With GFN1-xTB (tight binding), we obtain for orthorhombic ordered Ge0.8Si0.2 in Imma (+3% biaxial strain parallel to (001)) a strain-induced change in total energy of 13.70 meV per atom and an average in-plane stress (tensile positive) of 2.942 GPa.
With MACE-MPA-0+D3(BJ) (machine-learned potential), we obtain for cubic K2SeBr6 in Fm-3m (+1% uniaxial deformation along [110]) a strain-induced change in total energy of 0.183 meV per atom and a σ_uniaxial (tensile > 0) of 0.177 GPa.
With r2SCAN meta-GGA, we obtain for a sheet of ZrS2 (+1.5% uniaxial strain along the shortest lattice vector, other dimensions fixed) a strain-induced change in total energy of 2.102 meV per atom and a uniaxial stress (tension positive) of 1.183 N/m.
With PBEsol+D3(BJ), we obtain for trigonal CaBe2CS in P3m1 (+3.6% biaxial strain parallel to (0001)) a strain-induced change in total energy of 24.23 meV per atom and an average in-plane stress (tensile positive) of 8.204 GPa.
Calculations on tetragonal Pt3Fe in P4/mmm (+3.6% biaxial strain parallel to (001)) with MEAM (force field) yield a strain-induced change in total energy of 20.59 meV per atom and an average in-plane stress (tensile positive) of 5.880 GPa.
Calculations on cubic Tl3VSe4 in I-43m (-1.5% biaxial strain parallel to (001)) with DFT-LDA yield a strain-induced change in total energy of 2.569 meV per atom and an average in-plane stress (tensile positive) of -1.026 GPa.
Calculations on PtSSe in C2/m (-1.5% uniaxial strain along [001], other dimensions held) with PBE+D3(BJ) yield a strain-induced change in total energy of 2.754 meV per atom and a σ_uniaxial (tensile > 0) of -3.118 GPa.
With GGA-PBEsol, we obtain for a sheet of MoS2 (-2.4% biaxial strain in its plane) a strain-induced change in total energy of 19.43 meV per atom and a mean in-plane 2D stress (positive = tensile) of -4.612 N/m.